First-principles data

[PW91] rock salt MgS (110), t_film = 9.2 Å (remark: doubtful: it includes the strain energy of another functional's geometry): surface energy = 0.9 J/m2
[MS2] Ga3P2As (11-20) (space group P3m1), t_film = 7.7 Å (remark: doubtful: it includes the strain energy of another functional's geometry): surface energy = 0.8 J/m2
[DFT-PBE] PbSnSeTe (11-20) (space group R3m), t_film = 8.8 Å (remark: doubtful: it includes the strain energy of another functional's geometry): surface energy = 0.2 J/m2
[SevenNet-0+D3(BJ) (machine-learned potential)] AlN (10-10), t_film = 13.5 Å: surface energy = 2.6 J/m2
[PET-OMAD-S (machine-learned potential)] Al (111), t_film = 6.9 Å: surface energy = 0.9 J/m2; vs experimental value: Al (Fm-3m): mean surface energy 0.98 J/m² (solid-vapor surface)
[SevenNet-l3i5 (machine-learned potential)] marcasite-type CuSe2 (100), t_film = 9.9 Å: surface energy = 0.2 J/m2
[DFT-PBE] PbSiGe2 (space group R3m), (11-20) surface, 4.2 Å film: surface energy = 0.5 J/m2
[DFT-PBE] 211 MAX phase Zr2CAl (10-10), t_film = 8.5 Å (remark: doubtful: it includes the strain energy of another functional's geometry): surface energy = 2.2 J/m2